Crystal & System & Functional & Remark & ¹¹⁵In nuclear quadrupole coupling constant (C_Q) [MHz] & η (EFG) \\
\hline
amorphous InGaZnO$_{4}$ & In atom (with a share of the trapped electrons; neighbours O at 2.15, 2.20 and 2.22 Å; nearest metal In at 2.85 Å; 2.95 Å from the defect) at interstitial H (charge -1; as a hydroxyl; nearest metals Ga at 2.7 Å, In at 2.8 Å, In at 2.8 Å, Zn at 2.9 Å and In at 2.9 Å) & LAK on r²SCAN geometries & such values missed their lab check, which had only other elements; a learned potential made the glass; it may ionize in a larger cell; metals trap two of the electrons, and in HSE06 such forms are almost never as stable as charge +1 & -301 & 0.55 \\